Calculated properties

Formula & System & Functional & Remark & Step in the planar-averaged electrostatic potential, upper vacuum minus lower [V] \\
\hline
monolayer boron phosphide on a polar monolayer of α-In2Se3-type Ga2Se3 & 2×2 on √3×√3 cells, rotated by 30°, the polar layer strained to fit, the polar layer's dipole towards boron phosphide, which lies on its fourfold side & optB86b-vdW & not checked against measurements & 1.246 \\